formula & space group & system & method & remark & average electron effective mass [m0] \\
\hline
C12H28NiP2Se4 & P21/c & at 6 GPa & HSE & - & 1.92 \\
In2 S5 Sn1 & P1 & - & PBEsol+D3 & - & 0.30 \\
titanite-type CaGe2O5 & C2/c & at 12 GPa & MVS & - & 0.38 \\
C$_{10}$H$_5$ClO$_3$ & P$\bar{1}$ & pressure: 4 GPa & HSE06+D3(BJ) & - & 2.72 \\
CH$_4$N$_2$Se & P2$_1$2$_1$2 & pressure: 3 GPa & DFT-LDA & - & 1.15 \\
ScNbO$_4$ (scandium orthoniobate) & Cmmm & -1.6% strain applied along the [100] axis & DFT-LDA & - & 0.81 \\
KVCl6 & F-43m & - & HSE & doubtful & 2.24 \\
Ge5 O16 Si3 & P1 & pressure: 6 GPa & TPSS & - & 0.44 \\
C$_9$H$_5$N & P$\bar{1}$ & - & rVV10 & doubtful & 2.04 \\
Ga3AlN4 & P3m1 & - & GGA-PBEsol & - & 0.21 \\
As3 I2 Na1 O4 & Amm2 & pressure: 8 GPa & GGA-PBEsol & - & 0.31 \\
NaLiPb2Cl6 & R3 & on the lattice of NaLiSn2Cl6 & DFT-LDA & - & 1.33 \\
Ba$_2$Si$_3$O$_8$ (dibarium trisilicate) & P2$_1$ & +1.5% (001) biaxial strain, out-of-plane dimension fixed & r²SCAN & - & 0.47 \\
Cs3SO4H & P-43m & - & r²SCAN & - & 0.53 \\
Ba2 Hf1 S4 & Pbam & - & mBEEF & - & 0.61 \\
Cd1 Hg2 S4 Zn1 & P1 & - & r²SCAN & - & 0.09 \\
AgPO$_3$ (silver(I) metaphosphate) & R$\bar{3}$ & - & r²SCAN & - & 0.42 \\
K2TeI6 & R-3 & - & r2SCAN+D3(BJ) & - & 0.53 \\
Al1 B2 Ga5 N8 & P3m1 & pressure: 6 GPa & r²SCAN & - & 0.33 \\
SOCl$_2$ (sulfurous oxychloride) & P2$_1$/c & pressure: 4 GPa & rev-vdW-DF2 & doubtful & 1.35 \\
Ba1 Cd1 Se4 Ti1 & P2$_1$/m & (100) in-plane biaxial strain of -1% & r²SCAN & - & 1.72 \\
O1 Sb2 Sr4 & I4mm & - & r²SCAN & - & 0.24 \\
Sn4PbMgSe6 & C2/m & - & r²SCAN & - & 0.19 \\
Al2 S1 Se1 & - & 2D slab & GLLB-SC & doubtful & 0.59 \\
Ba1 Bi2 O4 & Cmcm & - & r²SCAN & - & 0.62 \\
As2 Ba3 Bi1 Na3 & P$\bar{6}$2m & pressure: 3 GPa & GGA-PBEsol & - & 0.22 \\
Ba4 P2 S1 & Fd$\bar{3}$m & - & r²SCAN & - & 0.48 \\
Al4 Se2 Si1 Sn1 & I$\bar{4}$ & - & HSE & - & 0.35 \\
GdSb2O4Cl & P4/mmm & - & GGA-PBEsol & - & 0.26 \\
Al1 As2 Ga1 & P$\bar{4}$m2 & shear strain of +3.6% between the [100] and [001] directions & GGA-PBEsol & - & 0.07 \\
Br2 Cl2 Cs2 Mg1 & I4/mmm & - & r²SCAN & - & 0.40 \\
C$_2$H$_{12}$B$_2$N$_2$ & P2$_1$/c & - & DFT-LDA & doubtful & 1.28 \\